When triclinic Tl$_2$GeS$_3$ (#2) is calculated with r2SCAN+rVV10, the shear modulus is 9 GPa and the Young's modulus is 24 GPa.